Relaxed structures from a DFT study of Hf on Si's site at the 30° Shockley partial in Si (Fd-3m)

They can include metastable forms and reference structures, such as a clean host or a free molecule. Learned potentials proposed many of the starting structures, and made any amorphous part.

The defect in the dipole's cell (HfSi575), relaxed in r2SCAN:
576
Lattice="20.5541 -18.8822 0.9265 19.5229 18.8822 -0.7957 0 0 15.3992" pbc="T T T"
Si 12.01 9.03 -0.317
Si 27.556 9.823 -0.265
Si 16.499 5.895 -0.151
Si 25.38 6.669 -0.176
Si 25.355 9.017 -0.185
Si 14.245 9.812 -0.201
Si 14.263 12.179 -0.18
Si 16.547 3.541 -0.086
Si 23.226 3.529 -0.073
Si 23.171 5.882 -0.126
Si 18.726 6.669 -0.123
Si 18.708 9.025 -0.138
Si 20.931 9.806 -0.134
Si 20.94 12.162 -0.105
Si 23.159 12.946 -0.131
Si 16.504 12.953 -0.115
Si 23.194 15.301 -0.065
Si 21.017 2.742 -0.047
Si 16.561 15.312 -0.042
Si 18.803 16.104 -0.017
Si 12.377 -0.41 0.139
Si 18.911 -0.393 0.08
Si 14.548 0.392 0.066
Si 21.117 0.388 0.06
Si 12.418 -2.777 0.265
Si 25.758 -2.746 0.253
Si 28.092 -6.659 0.404
Si 10.284 -6.035 0.435
Si 10.282 -3.727 0.436
Si 30.33 -3.443 0.444
Si 30.327 -5.834 0.504
Si 8.045 -6.728 0.555
Si 5.879 -2.779 0.67
Si 32.601 -2.716 0.829
Si 5.955 -0.4 0.848
Si 3.79 0.396 0.937
Si 39.552 -0.411 1.066
Si 37.361 0.396 1.119
Si 4.071 2.746 1.154
Si 6.336 3.526 1.242
Si 32.821 -0.375 1.282
Si 6.381 5.892 1.319
Si 33.115 3.608 1.433
Si 33.131 5.946 1.479
Si 8.631 6.647 1.518
Si 28.697 6.716 1.607
Si 28.677 9.054 1.627
Si 10.891 9.842 1.575
Si 9.186 -0.625 1.716
Si 10.951 2.694 1.681
Si 30.906 2.874 1.651
Si 13.139 5.88 1.681
Si 26.503 5.895 1.736
Si 15.363 9.032 1.739
Si 13.174 3.517 1.762
Si 26.547 3.542 1.787
Si 19.842 5.882 1.81
Si 15.369 6.671 1.76
Si 22.06 6.664 1.8
Si 22.036 9.016 1.788
Si 17.594 9.81 1.785
Si 24.251 9.798 1.751
Si 24.253 12.146 1.776
Si 17.609 12.169 1.813
Si 19.838 12.952 1.829
Si 28.83 -0.378 1.943
Si 24.478 0.391 1.938
Si 24.349 2.744 1.851
Si 17.676 2.754 1.859
Si 19.896 3.529 1.867
Si 19.888 15.309 1.901
Si 22.113 16.103 1.883
Si 15.594 -0.397 2.039
Si 22.272 -0.399 1.976
Si 11.245 0.368 2.037
Si 17.796 0.405 1.996
Si 17.964 -16.117 2.095
Si 20.191 -15.322 2.078
Si 20.241 -12.965 2.149
Si 20.175 -3.529 2.11
Si 15.721 -2.751 2.125
Si 22.394 -2.751 2.117
Si 15.819 -12.158 2.203
Si 22.471 -12.181 2.168
Si 15.815 -9.809 2.227
Si 22.486 -9.818 2.179
Si 18.033 -9.027 2.191
Si 24.723 -9.04 2.248
Si 18.015 -6.672 2.179
Si 24.711 -6.678 2.222
Si 13.566 -5.904 2.239
Si 20.231 -5.885 2.166
Si 13.523 -3.551 2.19
Si 26.903 -3.526 2.219
Si 11.373 -9.066 2.341
Si 26.943 -5.889 2.301
Si 9.168 -2.885 2.327
Si 29.127 -2.704 2.3
Si 30.891 0.615 2.261
Si 29.221 -9.852 2.396
Si 11.371 -6.728 2.369
Si 31.455 -6.657 2.463
Si 6.941 -5.959 2.5
Si 6.961 -3.621 2.546
Si 33.703 -5.904 2.661
Si 33.746 -3.54 2.736
Si 7.256 0.363 2.697
Si 36.014 -2.774 2.816
Si 2.717 -0.41 2.858
Si 0.526 0.393 2.911
Si 36.29 -0.42 3.037
Si 34.125 0.381 3.131
Si 7.479 2.703 3.151
Si 34.198 2.762 3.308
Si 32.023 6.715 3.422
Si 9.748 3.433 3.537
Si 29.79 3.716 3.542
Si 9.756 5.824 3.478
Si 29.784 6.024 3.543
Si 11.998 9.031 3.533
Si 11.99 6.65 3.578
Si 27.579 9.809 3.584
Si 14.317 2.738 3.728
Si 27.652 2.768 3.713
Si 16.495 5.886 3.7
Si 23.182 5.883 3.722
Si 18.721 6.666 3.727
Si 25.393 6.673 3.67
Si 18.708 9.023 3.712
Si 25.366 9.023 3.664
Si 14.235 9.816 3.651
Si 20.931 9.807 3.716
Si 14.255 12.185 3.675
Si 20.946 12.164 3.743
Si 23.168 12.949 3.716
Si 16.497 12.955 3.741
Si 27.697 0.402 3.839
Si 21.027 2.745 3.8
Si 16.542 3.529 3.767
Si 23.235 3.53 3.774
Si 16.548 15.314 3.818
Si 23.215 15.306 3.78
Si 18.788 16.104 3.84
Si 18.949 -0.374 3.909
Si 25.525 -0.398 3.912
Si 14.437 0.388 3.948
Si 21.16 0.393 3.897
Si 21.277 -16.122 3.994
Si 16.882 -15.317 4.044
Si 23.527 -15.349 4.009
Si 16.844 -3.534 4.048
Si 19.043 -2.72 4.008
Si 12.225 -0.428 4.046
Si 16.914 -12.96 4.11
Si 23.588 -13 4.077
Si 19.134 -12.176 4.082
Si 19.141 -9.82 4.112
Si 14.683 -9.027 4.147
Si 21.364 -9.029 4.08
Si 21.352 -6.669 4.099
Si 16.897 -5.888 4.102
Si 23.578 -5.894 4.13
Si 23.525 -3.538 4.065
Si 12.414 -2.774 4.122
Si 25.746 -2.745 4.106
Si 25.822 -12.191 4.161
Si 12.487 -9.836 4.235
Si 25.881 -9.82 4.171
Si 14.686 -6.678 4.151
Si 28.112 -9.039 4.29
Si 28.098 -6.659 4.251
Si 10.243 -5.916 4.291
Si 30.335 -5.839 4.349
Si 10.224 -3.555 4.299
Si 30.346 -3.451 4.287
Si 8.044 -6.728 4.407
Si 5.918 -2.795 4.513
Si 6.133 -0.433 4.636
Si 32.629 -2.736 4.657
Si 3.925 0.386 4.745
Si 30.935 0.612 4.716
Si 32.984 -0.408 5.026
Si 39.492 -0.41 4.957
Si 37.298 0.391 5.022
Si 4.086 2.749 5.002
Si 6.348 3.516 5.077
Si 6.39 5.885 5.16
Si 33.131 3.611 5.253
Si 33.137 5.949 5.323
Si 30.931 2.864 5.371
Si 8.635 6.646 5.364
Si 10.882 9.843 5.43
Si 10.922 2.681 5.545
Si 13.128 5.87 5.534
Si 28.696 6.721 5.507
Si 28.684 9.057 5.505
Si 13.158 3.502 5.616
Si 26.543 3.548 5.638
Si 26.499 5.899 5.594
Si 15.362 6.663 5.609
Si 22.062 6.663 5.646
Si 15.358 9.025 5.585
Si 22.037 9.015 5.636
Si 17.591 9.805 5.633
Si 24.252 9.796 5.599
Si 24.25 12.144 5.629
Si 28.988 -0.356 5.692
Si 17.683 2.75 5.709
Si 24.345 2.748 5.709
Si 19.9 3.529 5.714
Si 19.845 5.883 5.658
Si 17.612 12.164 5.659
Si 19.842 12.951 5.676
Si 19.895 15.308 5.744
Si 22.123 16.105 5.724
Si 15.631 -0.398 5.845
Si 17.825 0.399 5.823
Si 24.445 0.395 5.832
Si 20.181 -15.325 5.933
Si 22.59 -9.892 5.881
Si 20.159 -3.491 5.939
Si 22.249 -0.397 5.855
Si 17.951 -16.123 5.954
Si 20.232 -12.967 5.999
Si 15.823 -12.156 6.048
Si 22.481 -12.225 5.995
Si 17.989 -9.021 6.013
Si 18.006 -6.666 6.032
Si 20.206 -5.832 5.982
Si 13.532 -3.555 6.039
Si 15.729 -2.751 5.968
Si 22.393 -2.748 5.97
Si 11.089 0.349 5.987
Si 15.785 -9.804 6.056
Si 24.769 -9.033 6.079
Si 24.718 -6.667 6.068
Si 13.573 -5.908 6.083
Si 26.953 -5.877 6.146
Si 26.922 -3.507 6.064
Si 29.157 -2.689 6.134
Si 11.382 -9.068 6.173
Si 11.376 -6.732 6.171
Si 29.211 -9.853 6.251
Si 31.448 -6.656 6.317
Si 9.143 -2.875 6.305
Si 6.936 -5.961 6.354
Si 6.943 -3.624 6.424
Si 33.693 -5.898 6.52
Si 33.731 -3.53 6.603
Si 35.994 -2.767 6.677
Si 2.778 -0.409 6.656
Si 0.585 0.397 6.721
Si 7.091 0.392 6.651
Si 36.15 -0.403 6.934
Si 9.141 -0.622 6.96
Si 33.937 0.409 7.043
Si 7.449 2.722 7.022
Si 34.144 2.766 7.166
Si 9.748 5.83 7.332
Si 32.03 6.717 7.271
Si 9.733 3.442 7.393
Si 29.854 3.548 7.379
Si 29.832 5.907 7.386
Si 11.986 6.65 7.429
Si 11.998 9.03 7.382
Si 27.564 9.823 7.434
Si 16.5 5.891 7.548
Si 25.382 6.67 7.523
Si 25.361 9.018 7.514
Si 14.237 9.811 7.498
Si 14.26 12.178 7.519
Si 27.858 0.429 7.632
Si 14.331 2.738 7.574
Si 27.664 2.772 7.556
Si 16.549 3.536 7.614
Si 23.227 3.531 7.627
Si 23.173 5.883 7.574
Si 18.726 6.668 7.576
Si 18.708 9.024 7.561
Si 20.931 9.806 7.565
Si 20.94 12.162 7.594
Si 23.159 12.947 7.568
Si 16.502 12.953 7.584
Si 23.194 15.303 7.634
Si 25.647 -0.379 7.73
Si 21.019 2.742 7.652
Si 16.56 15.312 7.658
Si 18.802 16.105 7.683
Si 21.29 -16.117 7.839
Si 12.379 -0.411 7.839
Si 18.912 -0.391 7.781
Si 14.55 0.391 7.766
Si 21.118 0.389 7.76
Si 16.842 -15.346 7.899
Si 23.533 -15.329 7.863
Si 23.589 -12.97 7.939
Si 19.097 -12.229 7.936
Si 21.345 -6.44 7.933
Si 16.838 -3.532 7.903
Si 23.557 -3.504 7.915
Si 19.045 -2.742 7.878
Si 16.881 -12.999 7.962
Si 25.831 -12.198 8.007
Si 18.924 -9.9 7.966
Si 25.858 -9.829 8.034
Si 14.702 -9.032 8.014
Hf 21.36 -9.027 7.985
Si 14.678 -6.682 8.007
Si 16.887 -5.886 7.956
Si 23.616 -5.853 7.982
Si 12.421 -2.778 7.964
Si 25.777 -2.722 7.953
Si 12.489 -9.819 8.094
Si 28.093 -9.042 8.15
Si 28.09 -6.66 8.104
Si 10.287 -6.036 8.134
Si 10.284 -3.728 8.135
Si 30.329 -3.444 8.144
Si 30.325 -5.835 8.204
Si 8.047 -6.728 8.254
Si 5.878 -2.776 8.37
Si 32.599 -2.72 8.53
Si 5.953 -0.396 8.549
Si 3.788 0.404 8.64
Si 39.552 -0.41 8.766
Si 37.36 0.394 8.82
Si 4.067 2.757 8.865
Si 6.335 3.527 8.945
Si 32.818 -0.381 8.985
Si 6.382 5.892 9.022
Si 33.112 3.606 9.133
Si 33.129 5.945 9.18
Si 8.63 6.648 9.22
Si 28.7 6.717 9.308
Si 28.684 9.054 9.33
Si 10.883 9.842 9.279
Si 9.186 -0.626 9.415
Si 10.95 2.694 9.38
Si 30.905 2.874 9.352
Si 13.137 5.88 9.38
Si 26.505 5.897 9.437
Si 15.36 9.032 9.436
Si 24.253 9.797 9.449
Si 13.173 3.517 9.461
Si 26.549 3.544 9.487
Si 19.843 5.882 9.51
Si 15.368 6.67 9.458
Si 22.06 6.663 9.5
Si 22.038 9.016 9.486
Si 17.591 9.81 9.483
Si 24.254 12.146 9.474
Si 17.608 12.169 9.512
Si 19.837 12.952 9.528
Si 28.831 -0.376 9.643
Si 24.48 0.394 9.638
Si 17.678 2.749 9.562
Si 24.35 2.747 9.552
Si 19.897 3.528 9.567
Si 19.887 15.309 9.6
Si 22.113 16.104 9.583
Si 15.595 -0.397 9.741
Si 22.274 -0.396 9.676
Si 11.246 0.367 9.736
Si 17.799 0.398 9.703
Si 17.962 -16.12 9.795
Si 20.19 -15.323 9.78
Si 20.165 -3.501 9.832
Si 15.723 -2.751 9.827
Si 22.396 -2.749 9.819
Si 20.238 -12.965 9.854
Si 15.817 -12.16 9.905
Si 22.486 -12.221 9.888
Si 17.985 -9.025 9.922
Si 18.008 -6.669 9.876
Si 24.717 -6.674 9.929
Si 13.568 -5.905 9.942
Si 20.214 -5.846 9.894
Si 13.526 -3.552 9.891
Si 26.909 -3.521 9.921
Si 15.781 -9.808 9.951
Si 11.382 -9.066 10.048
Si 24.793 -9.038 9.981
Si 26.947 -5.886 10.004
Si 9.169 -2.885 10.026
Si 29.131 -2.701 10.001
Si 30.891 0.615 9.964
Si 22.621 -9.887 10.075
Si 29.21 -9.851 10.106
Si 11.373 -6.728 10.07
Si 31.453 -6.658 10.163
Si 6.942 -5.959 10.198
Si 6.962 -3.621 10.244
Si 33.702 -5.905 10.362
Si 33.746 -3.541 10.438
Si 7.257 0.362 10.397
Si 36.013 -2.774 10.517
Si 2.718 -0.41 10.56
Si 0.526 0.394 10.612
Si 36.29 -0.42 10.739
Si 34.125 0.381 10.83
Si 7.479 2.703 10.852
Si 34.198 2.762 11.008
Si 32.023 6.715 11.125
Si 9.749 3.433 11.236
Si 29.79 3.716 11.244
Si 9.756 5.824 11.178
Si 29.784 6.024 11.244
Si 11.999 9.031 11.233
Si 11.991 6.65 11.278
Si 14.236 9.816 11.35
Si 27.579 9.808 11.283
Si 14.317 2.738 11.427
Si 27.652 2.768 11.414
Si 16.495 5.886 11.399
Si 23.182 5.882 11.422
Si 18.721 6.666 11.426
Si 25.392 6.673 11.37
Si 18.708 9.023 11.409
Si 25.366 9.022 11.363
Si 20.931 9.806 11.414
Si 14.255 12.184 11.375
Si 20.945 12.163 11.441
Si 23.168 12.948 11.415
Si 16.497 12.955 11.44
Si 27.697 0.401 11.539
Si 21.027 2.745 11.501
Si 16.542 3.529 11.466
Si 23.235 3.529 11.475
Si 16.548 15.314 11.517
Si 23.216 15.305 11.478
Si 18.788 16.104 11.539
Si 18.95 -0.377 11.625
Si 25.524 -0.398 11.612
Si 14.437 0.388 11.648
Si 21.16 0.393 11.599
Si 21.277 -16.121 11.698
Si 16.882 -15.317 11.744
Si 23.527 -15.348 11.734
Si 19.045 -2.724 11.74
Si 12.225 -0.429 11.746
Si 16.914 -12.96 11.811
Si 23.588 -12.998 11.811
Si 19.135 -12.176 11.787
Si 19.144 -9.82 11.814
Si 21.354 -6.672 11.802
Si 16.898 -5.889 11.805
Si 23.579 -5.895 11.834
Si 16.845 -3.535 11.753
Si 23.526 -3.539 11.766
Si 12.414 -2.774 11.822
Si 25.747 -2.745 11.806
Si 25.824 -12.191 11.865
Si 25.896 -9.82 11.911
Si 14.683 -9.028 11.879
Si 21.368 -9.031 11.857
Si 14.687 -6.678 11.857
Si 12.487 -9.836 11.953
Si 28.121 -9.039 12.019
Si 28.101 -6.659 11.956
Si 10.243 -5.916 11.992
Si 10.224 -3.555 11.998
Si 30.348 -3.45 11.989
Si 8.045 -6.728 12.106
Si 30.337 -5.838 12.051
Si 5.919 -2.798 12.212
Si 6.136 -0.437 12.336
Si 32.631 -2.733 12.359
Si 3.928 0.378 12.448
Si 30.936 0.611 12.419
Si 32.987 -0.403 12.729
Si 39.492 -0.41 12.657
Si 37.3 0.395 12.722
Si 4.092 2.738 12.712
Si 6.351 3.515 12.78
Si 6.39 5.884 12.863
Si 33.133 3.612 12.954
Si 33.138 5.949 13.024
Si 30.932 2.864 13.073
Si 8.637 6.644 13.067
Si 10.893 9.844 13.137
Si 10.923 2.68 13.244
Si 13.129 5.87 13.233
Si 28.693 6.72 13.207
Si 28.677 9.056 13.208
Si 13.159 3.502 13.315
Si 26.541 3.545 13.338
Si 26.497 5.897 13.294
Si 15.362 6.664 13.307
Si 22.061 6.663 13.345
Si 15.361 9.026 13.283
Si 22.036 9.015 13.334
Si 17.593 9.805 13.331
Si 24.25 9.795 13.298
Si 24.249 12.143 13.328
Si 28.987 -0.358 13.392
Si 24.344 2.745 13.41
Si 17.681 2.754 13.41
Si 19.899 3.53 13.414
Si 19.845 5.883 13.357
Si 17.612 12.164 13.359
Si 19.842 12.949 13.375
Si 19.894 15.306 13.443
Si 22.122 16.099 13.423
Si 15.63 -0.397 13.546
Si 17.822 0.405 13.528
Si 24.443 0.391 13.533
Si 20.183 -15.321 13.635
Si 22.246 -0.4 13.555
Si 17.954 -16.117 13.655
Si 20.237 -12.963 13.704
Si 15.824 -12.155 13.749
Si 22.467 -12.176 13.719
Si 18.036 -9.026 13.742
Si 18.013 -6.672 13.73
Si 20.23 -5.887 13.719
Si 13.53 -3.554 13.741
Si 20.173 -3.531 13.665
Si 15.727 -2.752 13.67
Si 22.39 -2.753 13.671
Si 11.088 0.348 13.685
Si 15.817 -9.806 13.779
Si 22.487 -9.814 13.768
Si 24.726 -9.034 13.799
Si 24.718 -6.67 13.773
Si 13.572 -5.907 13.786
Si 26.953 -5.879 13.848
Si 26.919 -3.511 13.765
Si 29.156 -2.69 13.835
Si 11.373 -9.068 13.879
Si 11.375 -6.731 13.872
Si 29.226 -9.854 13.965
Si 31.451 -6.655 14.019
Si 9.143 -2.875 14.004
Si 6.935 -5.963 14.053
Si 6.944 -3.627 14.123
Si 33.696 -5.896 14.221
Si 33.733 -3.528 14.304
Si 35.995 -2.765 14.377
Si 2.777 -0.416 14.355
Si 0.587 0.394 14.421
Si 7.092 0.39 14.351
Si 36.154 -0.401 14.634
Si 9.142 -0.623 14.66
Si 33.946 0.42 14.743
Si 7.453 2.72 14.722
Si 34.159 2.782 14.865
Si 9.751 5.828 15.032
Si 32.028 6.716 14.971
Si 9.736 3.44 15.093
Si 29.85 3.544 15.079
Si 29.829 5.905 15.086
Si 11.989 6.65 15.129
Si 27.849 0.418 15.332
Si 14.33 2.739 15.274
Si 27.66 2.764 15.256
Si 25.636 -0.396 15.43
Si 21.291 -16.119 15.538
Si 16.862 -15.318 15.599
Si 23.532 -15.329 15.562
Si 23.583 -12.967 15.638
Si 19.131 -12.175 15.636
Si 16.839 -3.536 15.603
Si 23.532 -3.535 15.613
Si 19.046 -2.746 15.577
Si 16.908 -12.96 15.662
Si 25.826 -12.194 15.706
Si 19.143 -9.817 15.663
Si 25.85 -9.824 15.734
Si 14.702 -9.033 15.713
Si 21.368 -9.031 15.67
Si 14.681 -6.683 15.707
Si 21.354 -6.673 15.65
Si 16.892 -5.891 15.655
Si 23.582 -5.893 15.68
Si 12.488 -9.82 15.793
Si 28.091 -9.041 15.85
